Compound, System, Method, Remark, 0 K dissociation energy [eV]
the gas-phase dissociation SeH(hmds)⁺ → SeH + hmds⁺ (rearranged), hmds: bis(trimethylsilyl)amido, ωB97M-V//ωB97X-D3(BJ), not checked against measurements, 0.73